According to r2SCAN+rVV10, C12H9N3O2S (P-1) has an electron density-of-states effective mass of 7.3 m0, a conduction-band effective DOS at 300 K of 5e+20 cm⁻³, a CB1–CB2 separation of 0.44 eV, a valence-band hole effective mass of 3.0 m0, a DOS effective mass m*_DOS (holes) of 3.4 m0 and a valence-band effective DOS at 300 K of 1.6e+20 cm⁻³.